DFT results

crystal; space group; case; theory; remark; result
Al1 Ni1; Pm-3m, cubic; Re incorporated on the Al sublattice, Δμ_i ≤ 0 and vacancy E_f ≥ 0 as the only bounds on the rich limits, no limits from other compounds; r2SCAN meta-GGA; not checked against measurements; "solution energy of Re under Ni-rich conditions, relative to bulk Re 1.37 eV; solution energy of Re under Al-rich conditions, relative to bulk Re 2.43 eV"
lithium interstitial in amorphous Ti47N33O20; -; relaxation started from the biggest holes in the network, averaged over sites; PBEsol on r²SCAN geometries; "not checked against measurements; a learned potential made the glass"; dissolution energy relative to bulk Li -0.81 eV
Ru2Al3; I4/mmm; Bi on Al's site, the lowest of the inequivalent sites, rich limits set by the pure elements or spontaneous vacancies, ignoring other compounds; PBEsol on r²SCAN geometries; not checked against measurements; "solution energy of Bi under Ru-rich conditions, relative to bulk Bi 1.57 eV; solution energy of Bi under Al-rich conditions, relative to bulk Bi 2.68 eV"
antimony interstitial in amorphous AlN; -; charge -1, Fermi level at the gap centre, ⟨lowest-energy site⟩ averaged over the simulation cells; r²SCAN+rVV10 on r²SCAN geometries; "not checked against measurements; a learned potential made the glass"; "dissolution energy relative to bulk Sb 3.76 eV; solution energy (atomic Sb reference) 0.97 eV"
Si2 Ta1; P6222, hexagonal; Ir incorporated on the Si sublattice, Δμ_i ≤ 0 and vacancy E_f ≥ 0 as the only bounds on the rich limits, no limits from other compounds; r2SCAN meta-GGA; not checked against measurements; "solution energy of Ir under Ta-rich conditions, relative to bulk Ir 0.24 eV; solution energy of Ir under Si-rich conditions, relative to bulk Ir 0.93 eV"
amorphous La2Si2O7; -; one Ne atom, at one cell's lowest site, centred 2.55 Å from the nearest atom of the undisturbed glass, closest contact Ne to O 2.59 Å; rev-vdW-DF2 on r²SCAN+rVV10 geometries; "not checked against measurements; a learned potential made the glass"; energy of solution from the gas phase (negative if energetically favourable) 0.19 eV
an extra Sb atom in amorphous Ta40W35Si25; -; relaxed from the largest voids, mean over sites; PBEsol on r²SCAN geometries; "not checked against measurements; a learned potential made the glass; an estimate, as the glass settled further at some sites"; dissolution energy relative to bulk Sb 1.63 eV
Nb1 Si2; P6222, hexagonal; Li incorporated on the Si sublattice; PBEsol on r²SCAN geometries; not checked against measurements; solution energy of Li relative to bulk Li and bulk Si 1.42 eV
IrSi; Pnma; Os on Si's site; r2SCAN meta-GGA; not checked against measurements; solution energy of Os relative to bulk Os and bulk Si 3.92 eV
added Zr atom in a-SiCN:H (H content 39 at.%); -; charge +1, Fermi level at the gap centre, ⟨lowest-energy site⟩ averaged over the simulation cells; r²SCAN+rVV10 on r²SCAN geometries; "not checked against measurements; the glass is a bond-switching model"; "dissolution energy relative to bulk Zr 0.71 eV; solution energy (atomic Zr reference) -5.25 eV"
Mo interstitial in hydrogenated amorphous silicon nitride (a-SiN:H, 20 at.% H); -; defect charge 0, energetically preferred site of each cell, arithmetic mean over cells; PBEsol on r²SCAN geometries; "not checked against measurements; the glass is a bond-switching model; the glass settled further in some cells; this method may prefer other sites"; dissolution energy relative to bulk Mo 2.45 eV
glassy As2Se3; -; one NH3 molecule, most stable site in a single supercell, center 2.56 Å from the nearest unperturbed host atom, shortest guest–host distance d(N–As) = 2.50 Å; r²SCAN on r²SCAN+rVV10 geometries; "not checked against measurements; a learned potential made the glass"; energy of solution from the gas phase (negative if energetically favourable) -0.31 eV
amorphous MgAl2O4; -; one H2 molecule, at one cell's lowest site, centred 2.34 Å from the nearest atom of the undisturbed glass, closest contact H to O 2.23 Å; PBE0-D3(BJ) on r²SCAN+rVV10 geometries; "not checked against measurements; a learned potential made the glass"; energy of solution from the gas phase (negative if energetically favourable) -0.12 eV
glassy ZrSiO4; -; one H2 molecule, most stable site in a single supercell, center 2.33 Å from the nearest unperturbed host atom, shortest guest–host distance d(H–O) = 2.07 Å; r²SCAN on r²SCAN+rVV10 geometries; "not checked against measurements; a learned potential made the glass"; energy of solution from the gas phase (negative if energetically favourable) 0.05 eV
C1 Ti1; Fm-3m, cubic; Cr incorporated on the Ti sublattice, Δμ_i ≤ 0 and vacancy E_f ≥ 0 as the only bounds on the rich limits, no limits from other compounds; r2SCAN meta-GGA; not checked against measurements; "solution energy of Cr under Ti-rich conditions, relative to bulk Cr 1.17 eV; solution energy of Cr under C-rich conditions, relative to bulk Cr 0.37 eV"
Au; Fm-3m; interstitial Cl, most stable site, Cl taken from Cl2 gas; RPBE on rescaled r²SCAN geometries; "not checked against measurements; the small cell strains the interstitial, raising its energy"; "solution energy without ZPE correction 3.11 eV; E_sol incl. r2SCAN ZPE 3.14 eV"
Si1 Ti1; Pnma, orthorhombic; La incorporated on the Ti sublattice, Δμ_i ≤ 0 and vacancy E_f ≥ 0 as the only bounds on the rich limits, no limits from other compounds; RPBE on r²SCAN geometries; not checked against measurements; "solution energy of La under Ti-rich conditions, relative to bulk La 2.91 eV; solution energy of La under Si-rich conditions, relative to bulk La 1.43 eV"
Ni1 Si1; Pnma, orthorhombic; vanadium incorporated on the Si sublattice, Δμ_i ≤ 0 and vacancy E_f ≥ 0 as the only bounds on the rich limits, no limits from other compounds; PBEsol on r²SCAN geometries; not checked against measurements; "solution energy of V under Ni-rich conditions, relative to bulk V 0.78 eV; solution energy of V under Si-rich conditions, relative to bulk V 1.96 eV"
Al3 Nb1; I4/mmm, tetragonal; Rh incorporated on the Nb sublattice, Δμ_i ≤ 0 and vacancy E_f ≥ 0 as the only bounds on the rich limits, no limits from other compounds; optB86b-vdW on r²SCAN geometries; not checked against measurements; "solution energy of Rh under Nb-rich conditions, relative to bulk Rh 0.14 eV; solution energy of Rh under Al-rich conditions, relative to bulk Rh -1.54 eV"
RuAl; Pm-3m; Cd on Ru's site, rich limits set by the pure elements or spontaneous vacancies, ignoring other compounds; r2SCAN meta-GGA; not checked against measurements; "solution energy of Cd under Ru-rich conditions, relative to bulk Cd 0.97 eV; solution energy of Cd under Al-rich conditions, relative to bulk Cd -0.45 eV"
Al2 Au1; Fm-3m, cubic; Ca incorporated on the Al sublattice, Δμ_i ≤ 0 and vacancy E_f ≥ 0 as the only bounds on the rich limits, no limits from other compounds; optB86b-vdW on r²SCAN geometries; "not checked against measurements; may not be converged with the cell's size"; "solution energy of Ca under Au-rich conditions, relative to bulk Ca -0.07 eV; solution energy of Ca under Al-rich conditions, relative to bulk Ca 0.59 eV"
ZrSi2; Cmcm; Cu on Zr's site, rich limits set by the pure elements or spontaneous vacancies, ignoring other compounds; r2SCAN meta-GGA; not checked against measurements; "solution energy of Cu under Zr-rich conditions, relative to bulk Cu 3.31 eV; solution energy of Cu under Si-rich conditions, relative to bulk Cu 1.72 eV"
an extra Sn atom in hydrogenated amorphous silicon carbonitride (SiCN:H) with 21% H; -; charge +4, Fermi level at mid-gap, mean over cells' lowest sites; r²SCAN+rVV10 on r²SCAN geometries; "not checked against measurements; the glass is a bond-switching model; charge or spin leaves the guest in some cells; the guest binds to a flaw of the glass in some cells"; "dissolution energy relative to bulk Sn 5.18 eV; solution energy (atomic Sn reference) 1.79 eV"
Mn interstitial in hydrogenated amorphous silicon nitride (a-SiN:H, 20 at.% H); -; defect charge 0, energetically preferred site of each cell, arithmetic mean over cells; DD-PBE0 on r²SCAN geometries; "not checked against measurements; the glass is a bond-switching model; the guest binds to a flaw of the glass in some cells"; solution energy (atomic Mn reference) -2.24 eV
TaC; Fm-3m; He trapped at a vacancy of C, He next to 3 Ta and 3 C, including the vacancy's formation, He taken from He gas, removed C referred to the pure element; r²SCAN+rVV10 on rescaled r²SCAN geometries; not checked against measurements; "solution energy without ZPE correction 4.49 eV; E_sol incl. r2SCAN ZPE 4.57 eV"
B2 Hf1; P6/mmm, hexagonal; Bi incorporated on the Hf sublattice, Δμ_i ≤ 0 and vacancy E_f ≥ 0 as the only bounds on the rich limits, no limits from other compounds; PBEsol on r²SCAN geometries; "not checked against measurements; may not be converged with the cell's size"; "solution energy of Bi under Hf-rich conditions, relative to bulk Bi 8.73 eV; solution energy of Bi under B-rich conditions, relative to bulk Bi 5.50 eV"
rhodium interstitial in amorphous ZrO2; -; defect charge 0, energetically preferred site of each cell, arithmetic mean over cells; DD-PBE0 on r²SCAN geometries; "not checked against measurements; a learned potential made the glass"; solution energy (atomic Rh reference) -2.44 eV
Al1 C1 Ti2; P63/mmc, hexagonal; Ca incorporated on the Ti sublattice; PBEsol on r²SCAN geometries; not checked against measurements; solution energy of Ca relative to bulk Ca and bulk Ti 3.29 eV
Pd2 Si1; P-62m, hexagonal; Ru incorporated on the Si sublattice, most stable of the symmetry-inequivalent sites; r2SCAN meta-GGA; not checked against measurements; solution energy of Ru relative to bulk Ru and bulk Si 3.33 eV
interstitial Ni in fluorinated silica glass (SiOF) containing 7% F; -; charge +2, Fermi level at the gap centre, ⟨lowest-energy site⟩ averaged over the simulation cells; HSE06 on r²SCAN geometries; "not checked against measurements; the glass is a bond-switching model"; solution energy (atomic Ni reference) -0.41 eV
Ru1 Si1; Pm-3m, cubic; Pt incorporated on the Si sublattice, Δμ_i ≤ 0 and vacancy E_f ≥ 0 as the only bounds on the rich limits, no limits from other compounds; PBEsol on r²SCAN geometries; not checked against measurements; "solution energy of Pt under Ru-rich conditions, relative to bulk Pt 1.53 eV; solution energy of Pt under Si-rich conditions, relative to bulk Pt 2.45 eV"
C1 Nb1; Fm-3m, cubic; K incorporated on the Nb sublattice; PBEsol on r²SCAN geometries; "not checked against measurements; the ideal crystal is unstable in this method; may not be converged with the cell's size"; solution energy of K relative to bulk K and bulk Nb 7.27 eV